DFT results

SG4 predicts that Mo₂WSi₂C₅ [R3m] has a D(E) averaged from about 0.2 eV below to about 0.2 eV above EF of 0.459 states/eV per atom.

GGA-PBEsol gives ZnGeP₂ [R3m] a D(E) averaged from about 0.2 eV below to about 0.2 eV above EF of 0.125 states/eV per atom.

GGA-PBEsol predicts that In₂AuTi₃ [P4/mmm] (on the lattice of Sc3AuIn2) has a D(E) averaged from about 0.2 eV below to about 0.2 eV above EF of 1.329 states/eV per atom, a spin polarisation near the Fermi level of -4.80 %, a C11 of 30.53 GPa, a C12 of -4.88 GPa, a C13 of 32.87 GPa and a C33 of 51.95 GPa.

r2SCAN+D3(BJ) gives Sn2PSe2 [R-3m] a D(E) averaged from about 0.2 eV below to about 0.2 eV above EF of 0.237 states/eV per atom.

MS2 predicts that A15 IrV₃ (remark: doubtful) has a D(E) averaged from about 0.2 eV below to about 0.2 eV above EF of 0.599 states/eV per atom.

HSE06 hybrid DFT gives GaPt₄Sc₅ [P4/mmm] (remark: doubtful) a D(E) averaged from about 0.2 eV below to about 0.2 eV above EF of 0.345 states/eV per atom.

DFT-LDA gives Sn3MgS4 [Pm-3m] a D(E) averaged from about 0.2 eV below to about 0.2 eV above EF of 0.087 states/eV per atom.

r2SCAN meta-GGA predicts that Co₃Ge₂ [P4/mmm] (remark: doubtful) has a D(E) averaged from about 0.2 eV below to about 0.2 eV above EF of 0.548 states/eV per atom and a spin polarisation near the Fermi level of -38.98 %.

r2SCAN meta-GGA predicts that Fe₄MnV [F4̄3m] (remark: doubtful) has a D(E) averaged from about 0.2 eV below to about 0.2 eV above EF of 0.483 states/eV per atom, a spin polarisation near the Fermi level of -46.73 %, a G_Hill of 93.71 GPa, a Young's modulus (Voigt–Reuss–Hill average) of 229.2 GPa, a C11 of 250.0 GPa and a C12 of 82.03 GPa.

vdW-DF-cx predicts that NiPdCoSi₆ [P3m1] has a D(E) averaged from about 0.2 eV below to about 0.2 eV above EF of 0.214 states/eV per atom.

r2SCAN+rVV10 gives Al₂Cu₄NiTi [Pmmm] (-2% biaxial strain in the (010) plane) a D(E) averaged from about 0.2 eV below to about 0.2 eV above EF of 0.574 states/eV per atom.

SCAN predicts that hcp Ru [P63/mmc] (+1.6% biaxial strain in the (0001) plane) has a D(E) averaged from about 0.2 eV below to about 0.2 eV above EF of 0.757 states/eV per atom, an average vF of 7.021 10⁵ m/s, a strain-induced change in total energy of 14.01 meV/atom and an average in-plane stress (tensile positive) of 10.34 GPa.

HSE06 hybrid DFT gives MnNb₃ [P4/nmm] (remark: not the ground state) a D(E) averaged from about 0.2 eV below to about 0.2 eV above EF of 0.875 states/eV per atom, a spin polarisation near the Fermi level of -9.07 % and a max. atomic spin moment ms of 4.138 μB.

r2SCAN+rVV10 predicts that Ga₂CdPtBa [I4̄m2] (on the lattice of BaPtZnGa2) has a D(E) averaged from about 0.2 eV below to about 0.2 eV above EF of 0.629 states/eV per atom.

optB88-vdW predicts that Zn₃Cu₂AuHf₃ [P6̄2m] has a D(E) averaged from about 0.2 eV below to about 0.2 eV above EF of 0.664 states/eV per atom.

MS1 gives In₃Pt₂Co [P3̄m1] a D(E) averaged from about 0.2 eV below to about 0.2 eV above EF of 0.300 states/eV per atom, a spin polarisation near the Fermi level of -8.31 % and a max. atomic spin moment ms of 1.742 μB.

DFT-LDA gives Au2AgSn4 [R-3m] a D(E) averaged from about 0.2 eV below to about 0.2 eV above EF of 0.410 states/eV per atom.

HSE06 hybrid DFT predicts that Pb₂Ni₂Sr [I4/mmm] has a D(E) averaged from about 0.2 eV below to about 0.2 eV above EF of 0.458 states/eV per atom.

LAK predicts that TaNi6Cd [P4/mmm] (-3% biaxial strain in the (001) plane, other dimensions held) has a D(E) averaged from about 0.2 eV below to about 0.2 eV above EF of 0.819 states/eV per atom, a strain-induced change in total energy of 26.48 meV/atom and an average in-plane stress (tensile positive) of -12.54 GPa.

GGA-PBEsol gives Ni2Ge [P-62m] (+2% biaxial strain in the (0001) plane, other dimensions held) a D(E) averaged from about 0.2 eV below to about 0.2 eV above EF of 0.460 states/eV per atom, a strain-induced change in total energy of 12.61 meV/atom and an average in-plane stress (tensile positive) of 8.536 GPa.

GGA-PBEsol predicts that Al₃CrTi₂Sc₂ [I4̄m2] has a D(E) averaged from about 0.2 eV below to about 0.2 eV above EF of 0.581 states/eV per atom.

DFT-LDA predicts that CoPdO₂ delafossite (-1% uniaxial strain along [0001]) has a D(E) averaged from about 0.2 eV below to about 0.2 eV above EF of 0.217 states/eV per atom and an average vF of 4.083 10⁵ m/s.

r2SCAN meta-GGA predicts that Fe₄EuCaSi₄ [Cmmm] (-2% biaxial strain in the (010) plane) has a D(E) averaged from about 0.2 eV below to about 0.2 eV above EF of 0.581 states/eV per atom, a spin polarisation near the Fermi level of 61.20 % and a max. atomic spin moment ms of 6.665 μB.

LAK gives HfTaZr2Ge2 [P4mm] a D(E) averaged from about 0.2 eV below to about 0.2 eV above EF of 0.674 states/eV per atom.